First-principles data

According to TASK, carbon on the nitrogen site near the interface of Si3N4 on polar-face GaN (1.4 Å into the GaN from interface 1, the Ga face, (0001), of GaN against Si3N4) (remark: one site in one model; shallow levels aren't counted) has a stable charge state at the VBM of GaN of 1 e and a thermodynamically stable charge state at EF = E_CBM in GaN of -1 e.
At the r²SCAN level, N on O's site near the interface of SiO2 on the polar faces of GaN (0.7 Å into the amorphous SiO2 from interface 1, the Ga face, (0001), of GaN against SiO2, at a site bonded to 2 Ga + 1 Si) (remark: one site in one model; shallow levels aren't counted) shows a stable charge state at the VBM of GaN of 1 e and a thermodynamically stable charge state at EF = E_CBM in GaN of -1 e.